Computed values

[r2SCAN] Ti2NbAl2 (P21/m): max. atomic moment = 0.71 μ_B, spontaneous magnetization = 0.00 T, modulus of the electron spin polarization P(E_F) = 0.00 %, lowest energy among non-FM spin configurations, referenced to FM = -20 meV per magnetic atom